Simulation summary

tetragonal Fe$_2$TcTl (#139) was studied in DFT (r2SCAN) (remark: the magnetic order is undecided), where its net moment equals 0.00 μB/atom.
rhombohedral B$_2$CeInO$_6$ (#148) was studied in hybrid DFT (HSE06), where its computed band gap equals 3.89 eV.
Within hybrid DFT (HSE06), monoclinic GaH$_3$Rb (#14) is found to have a computed band gap of 4.50 eV.
Within DFT (r2SCAN), orthorhombic AlNbO$_6$Re (#65) is found to have a bulk modulus of 252 GPa.
orthorhombic CSi (#62) (gap: HSE06, wavelength: 589, thickness: 500) was studied in an independent-particle absorption spectrum (r2SCAN, shifted to HSE06's gap), where its computed height of the onset of absorption above the band gap equals 1.49 eV, its refractive index at 589 nm equals 2.57 and its birefringence at 589 nm equals 0.062. In experiments on CSi (6H, P63mc), the refractive index is 2.655. In experiments on CSi (moissanite, P63mc), the size of the birefringence is 0.043 (synthetic).
orthorhombic BaSe$_3$Zr (#62) was studied in r2SCAN+rVV10, where its net moment equals 0.00 μB/atom.
The (110) surface plane of triclinic Cs$_7$GaSe$_{16}$Zn$_{12}$ (#1) was studied in r2SCAN+rVV10, where its surface energy equals 0.37 J/m2.
VMnSi4 (P6422) was studied in DFT (r2SCAN), where its energy of formation equals -0.33 eV/atom.
Within DFT (r2SCAN), Al3ErIr2 (No. 191) is found to have an energy above competing phases of 43 meV/atom and a states at Fermi level of 0.48 per eV per atom.
trigonal HfNSc$_2$ (#156) was studied in DFT (r2SCAN), where its energy of formation equals -1.08 eV/atom.
Within r2SCAN+rVV10, tetragonal Ca$_4$O$_5$Pd (#87) is found to have a net moment of 0.00 μB/atom.
Within DFT (r2SCAN), tetragonal As$_2$Li$_2$Mn$_3$RbSb (#129) is found to have a density of 4.40 g/cm³, an energy above competing phases of 42 meV/atom and a cohesive energy of 3.04 eV/atom.
tetragonal Ba$_2$LaNb$_2$O$_{12}$Ru$_2$Sr (#134) was studied in DFT (r2SCAN), where its bulk modulus equals 182 GPa.
Within DFT (r2SCAN), cubic Li$_4$O$_{16}$Pb$_{12}$Si (#217) is found to have an energy of formation of -1.42 eV/atom.
Within DFT (r2SCAN), the (001) surface plane of tetragonal MgNiSi (#129) (nonmagnetic calculation) is found to have a surface energy of 0.98 J/m2.
The (010) surface plane of orthorhombic In$_2$PdPt (#63) was studied in DFT (r2SCAN), where its surface energy equals 0.80 J/m2.